DFT results

Calculations on In$_2$ZrN$_2$S$_2$ in #187 (8 GPa) with GGA-PBEsol yield a volume of 17 Å³/atom.
With SevenNet-0 (machine-learned potential), we obtain for ordered Sc$_{0.5}$Al$_{0.5}$N in #33 (ε$_{biax}$ = -2.25% in the (100) plane, all other strains zero) (remark: doubtful: it relaxed to a cell whose proportions differ from the given one's by over 8%) an energy relative to the unstrained cell of 14.52 meV/atom and a mean in-plane stress, positive in tension of -8.677 GPa.